DFT results

Compound, System, Method, Remark, Result
amorphous In-Ga-Zn-O (In:Ga:Zn = 2:1:2), "In atom (bonded to 6 O; 3.01 Å from the defect) at an O vacancy with one H 2.2 Å away (charge -1; as H on metal; the missing O was bonded to 3 In and 1 Ga; the metals nearest to the vacant site are Ga at 1.6 Å, In at 2.2 Å, In at 2.5 Å, In at 2.5 Å and Ga at 3.4 Å)", DFT-r2SCAN, "such values missed their lab check, which had only other elements; a learned potential made the glass; it may ionize in a larger cell; metals trap two of the electrons, and in HSE06 such forms are almost never as stable as charge +1", C_Q (e²qQ/h) of ¹¹⁵In -101 MHz; electric-field-gradient (EFG) asymmetry η 0.54
amorphous indium-gallium oxide (3:1 In:Ga), "In atom (bonded to 6 O; 2.00 Å from the defect) at an O vacancy (charge +2; the missing O was bonded to 3 In and 1 Ga; nearest metals In at 2.0 Å, In at 2.0 Å, Ga at 2.2 Å, In at 2.6 Å and Ga at 3.7 Å)", DFT-r2SCAN, "such values missed their lab check, which had only other elements; a learned potential made the glass", C_Q (e²qQ/h) of ¹¹⁵In -184 MHz; electric-field-gradient (EFG) asymmetry η 0.71
amorphous In-Zn oxide (In:Zn = 5:1), "In atom (bonded to 5 O at 2.08 to 2.24 Å), defect-free, quenched sample 6", LAK on r2SCAN geometries, "such values missed their lab check, which had only other elements; a learned potential made the glass", C_Q (e²qQ/h) of ¹¹⁵In 252 MHz
amorphous In-Ga oxide (In:Ga = 2:1), "In atom (bonded to 6 O; 2.07 Å from the defect) at an O vacancy (charge +2; the missing O was bonded to 2 In and 1 Ga; nearest metals In at 2.0 Å, In at 2.1 Å, Ga at 2.4 Å, In at 2.9 Å and Ga at 3.4 Å)", HSE06 on r2SCAN geometries, "such values missed their lab check, which had only other elements; a learned potential made the glass; includes a lasting rearrangement of the glass", C_Q (e²qQ/h) of ¹¹⁵In 184 MHz
amorphous indium-gallium oxide (1:2 In:Ga), "In atom (bonded to 5 O at 2.04 to 2.34 Å), defect-free, quenched sample 7", r2SCAN with semicore states, "such values missed their lab check, which had only other elements; a learned potential made the glass", C_Q (e²qQ/h) of ¹¹⁵In -316 MHz
amorphous In-Ga-Zn oxide (In:Ga:Zn = 1:3:2), "In atom (bonded to 5 O; to 6 O without the defect; 3.11 Å from the defect) at interstitial H (charge +1; as a hydroxyl; nearest metals Ga at 2.4 Å, Ga at 2.5 Å, Ga at 2.5 Å, Zn at 2.6 Å and In at 3.1 Å)", LAK on r2SCAN geometries, "such values missed their lab check, which had only other elements; a learned potential made the glass", C_Q (e²qQ/h) of ¹¹⁵In -357 MHz
amorphous In-Ga-Zn oxide (In:Ga:Zn = 10:1:1), "In atom (bonded to 5 O; 2.49 Å from the defect) at an O vacancy holding two H (charge 0; as two H on metals; the missing O was bonded to 3 In and 1 Ga; nearest metals Ga at 1.8 Å, In at 2.3 Å, In at 2.4 Å, In at 2.5 Å and In at 3.6 Å)", HSE06 on r2SCAN geometries, "such values missed their lab check, which had only other elements; a learned potential made the glass; includes a lasting rearrangement of the glass", C_Q (e²qQ/h) of ¹¹⁵In 158 MHz
amorphous In-Ga-Zn-O (In:Ga:Zn = 5:1:3), "In atom (neighbours O at 2.07, 2.09, 2.09, 2.16 and 2.24 Å; nearest metal Zn at 2.98 Å; 2.87 Å from the defect) at interstitial H (charge +1; as a hydroxyl; nearest metals Ga at 2.5 Å, In at 2.6 Å, In at 2.6 Å, In at 2.9 Å and In at 3.1 Å)", LAK on r2SCAN geometries, "such values missed their lab check, which had only other elements; a learned potential made the glass", C_Q (e²qQ/h) of ¹¹⁵In 183 MHz; electric-field-gradient (EFG) asymmetry η 0.78
amorphous In-Zn oxide (In:Zn = 1:2), "In atom (bonded to 4 O; 3.87 Å from the defect) at an O vacancy with one H 2.4 Å away (charge -1; as H on metal; the missing O was bonded to 2 In and 2 Zn; the metals nearest to the vacant site are In at 1.8 Å, Zn at 2.2 Å, In at 2.4 Å, Zn at 2.4 Å and Zn at 3.5 Å)", HSE06 on r2SCAN geometries, "such values missed their lab check, which had only other elements; a learned potential made the glass; it may ionize in a larger cell; metals trap two of the electrons, and in HSE06 such forms are almost never as stable as charge +1", C_Q (e²qQ/h) of ¹¹⁵In 254 MHz
amorphous In-Ga-Zn oxide (In:Ga:Zn = 1:4:1), "In atom (bonded to 6 O; 2.92 Å from the defect) at an O vacancy with one H 2.6 Å away (charge -1; as H on metal; the missing O was bonded to 1 In and 2 Ga; the metals nearest to the vacant site are Ga at 1.4 Å, In at 1.9 Å, Ga at 2.1 Å, Zn at 3.1 Å and Ga at 3.4 Å)", LAK on r2SCAN geometries, "such values missed their lab check, which had only other elements; a learned potential made the glass; metals trap two of the electrons, and in HSE06 such forms are almost never as stable as charge +1", C_Q (e²qQ/h) of ¹¹⁵In 233 MHz
amorphous indium-zinc oxide (1:1 In:Zn), "In atom (bonded to 6 O at 2.12 to 2.23 Å), defect-free, quenched sample 6", LAK on r2SCAN geometries, "such values missed their lab check, which had only other elements; a learned potential made the glass; the sign means little, as η is near 1", C_Q (e²qQ/h) of ¹¹⁵In -111 MHz
amorphous In2O3, "In atom (bonded to 6 O; 3.54 Å from the defect) at interstitial H (charge -1; as a hydroxyl; nearest metals In at 2.6 Å, In at 2.7 Å, In at 2.7 Å, In at 2.9 Å and In at 3.5 Å)", DFT-r2SCAN, "such values missed their lab check, which had only other elements; a learned potential made the glass; it may ionize in a larger cell; metals trap two of the electrons, and in HSE06 such forms are almost never as stable as charge +1; includes a lasting rearrangement of the glass", C_Q (e²qQ/h) of ¹¹⁵In 97 MHz; electric-field-gradient (EFG) asymmetry η 0.77
amorphous indium-gallium oxide (1:5 In:Ga), "In atom (bonded to 6 O; 3.95 Å from the defect) at an O vacancy (charge +2; the missing O was bonded to 3 Ga; nearest metals Ga at 1.6 Å, Ga at 2.0 Å, Ga at 2.1 Å, In at 2.9 Å and Ga at 3.6 Å)", DFT-r2SCAN, "such values missed their lab check, which had only other elements; a learned potential made the glass", C_Q (e²qQ/h) of ¹¹⁵In 207 MHz; electric-field-gradient (EFG) asymmetry η 0.56
amorphous In-Ga-Zn-O (In:Ga:Zn = 1:2:1), "In atom (bonded to 5 O; 3.28 Å from the defect) at an O vacancy (charge 0; the missing O was bonded to 2 In, 1 Ga and 1 Zn; nearest metals Zn at 1.7 Å, In at 2.1 Å, In at 2.1 Å, Ga at 2.5 Å and In at 3.3 Å)", HSE06 on r2SCAN geometries, "such values missed their lab check, which had only other elements; a learned potential made the glass", C_Q (e²qQ/h) of ¹¹⁵In -118 MHz
amorphous In-Ga-Zn-O (In:Ga:Zn = 2:1:1), "In atom (bonded to 6 O; 3.76 Å from the defect) at interstitial H (charge -1; as a hydroxyl; nearest metals In at 2.4 Å, Ga at 2.5 Å, In at 2.8 Å, In at 2.8 Å and In at 3.2 Å)", DFT-r2SCAN, "such values missed their lab check, which had only other elements; a learned potential made the glass; it may ionize in a larger cell; metals trap two of the electrons, and in HSE06 such forms are almost never as stable as charge +1; includes a lasting rearrangement of the glass", C_Q (e²qQ/h) of ¹¹⁵In -200 MHz; electric-field-gradient (EFG) asymmetry η 0.25
amorphous In-Ga-Zn-O (In:Ga:Zn = 3:2:1), "In atom (bonded to 4 O at 2.04 to 2.13 Å), defect-free, quenched sample 5", r2SCAN with semicore states, "such values missed their lab check, which had only other elements; a learned potential made the glass", C_Q (e²qQ/h) of ¹¹⁵In 286 MHz
amorphous indium-zinc oxide (2:1 In:Zn), "In atom (bonded to 5 O and 1 H; to 6 O without the defect; 1.96 Å from the defect) at interstitial H (charge -1; as H on metal; nearest metals In at 1.8 Å, In at 2.0 Å, Zn at 2.9 Å, Zn at 3.1 Å and In at 3.4 Å)", LAK on r2SCAN geometries, "such values missed their lab check, which had only other elements; a learned potential made the glass; usually not the lowest form at this charge", C_Q (e²qQ/h) of ¹¹⁵In -117 MHz
amorphous In-Ga-Zn-O (In:Ga:Zn = 5:1:6), "In atom (bonded to 6 O; 3.55 Å from the defect) at an O vacancy with one H 2.0 Å away (charge -1; as H on metal; the missing O was bonded to 1 In, 1 Ga and 1 Zn; the metals nearest to the vacant site are Zn at 1.6 Å, Ga at 1.7 Å, In at 2.3 Å, Zn at 3.4 Å and In at 3.4 Å)", HSE06 on r2SCAN geometries, "such values missed their lab check, which had only other elements; a learned potential made the glass; it may ionize in a larger cell; metals trap two of the electrons, and in HSE06 such forms are almost never as stable as charge +1", C_Q (e²qQ/h) of ¹¹⁵In -319 MHz
amorphous In-Ga-Zn oxide (In:Ga:Zn = 2:3:1), "In atom (neighbours O at 2.13, 2.14, 2.15, 2.19, 2.25 and 2.41 Å; nearest metal Ga at 3.15 Å; 2.79 Å from the defect) at interstitial H (charge +1; as a hydroxyl; nearest metals Ga at 2.5 Å, In at 2.6 Å, Zn at 2.7 Å, In at 2.8 Å and Ga at 2.8 Å)", LAK on r2SCAN geometries, "such values missed their lab check, which had only other elements; a learned potential made the glass", C_Q (e²qQ/h) of ¹¹⁵In -121 MHz; electric-field-gradient (EFG) asymmetry η 0.81
amorphous In-Ga-Zn-O (In:Ga:Zn = 2:1:3), "In atom (bonded to 5 O; 3.50 Å from the defect) at interstitial H (charge -1; as H on metal; nearest metals In at 1.8 Å, Zn at 2.4 Å, Zn at 2.5 Å, In at 2.8 Å and Zn at 3.0 Å)", LAK on r2SCAN geometries, "such values missed their lab check, which had only other elements; a learned potential made the glass; usually not the lowest form at this charge", C_Q (e²qQ/h) of ¹¹⁵In -152 MHz
amorphous In-Ga-Zn-O (In:Ga:Zn = 4:1:1), "In atom (bonded to 6 O and 1 H; to 7 O without the defect; 2.06 Å from the defect) at an O vacancy holding two H (charge 0; as two H on metals; the missing O was bonded to 3 In and 1 Zn; nearest metals In at 2.2 Å, Zn at 2.2 Å, In at 2.3 Å, In at 2.5 Å and Ga at 3.2 Å)", DFT-r2SCAN, "such values missed their lab check, which had only other elements; a learned potential made the glass; the sign means little, as η is near 1", C_Q (e²qQ/h) of ¹¹⁵In -178 MHz; electric-field-gradient (EFG) asymmetry η 0.97
amorphous In-Ga-Zn oxide (In:Ga:Zn = 1:3:6), "In atom (bonded to 5 O and 1 H; to 5 O without the defect; 2.23 Å from the defect) at interstitial H (charge -1; as H on metal; nearest metals Zn at 1.6 Å, In at 2.2 Å, Zn at 2.6 Å, Ga at 2.7 Å and Ga at 3.1 Å)", DFT-r2SCAN, "such values missed their lab check, which had only other elements; a learned potential made the glass; usually not the lowest form at this charge; includes a lasting rearrangement of the glass", C_Q (e²qQ/h) of ¹¹⁵In 173 MHz; electric-field-gradient (EFG) asymmetry η 0.47
amorphous In-Ga-Zn-O (In:Ga:Zn = 3:1:1), "In atom (bonded to 5 O at 2.09 to 2.20 Å), defect-free, quenched sample 6", LAK on r2SCAN geometries, "such values missed their lab check, which had only other elements; a learned potential made the glass", C_Q (e²qQ/h) of ¹¹⁵In 298 MHz
amorphous In-Ga-Zn-O (In:Ga:Zn = 1:1:4), "In atom (bonded to 6 O at 2.09 to 2.24 Å), defect-free, quenched sample 5", r2SCAN with semicore states, "such values missed their lab check, which had only other elements; a learned potential made the glass", C_Q (e²qQ/h) of ¹¹⁵In -171 MHz